Calculated properties

crystal, symmetry, method, result
orthorhombic ZrS5(010) surface, Cmcm, r2SCAN+D4, VBM depth below vacuum 6.07 eV
tetragonal ScMn4Al8(001) surface, I4/mmm, DFT (r2SCAN), surface energy 1.73 J/m²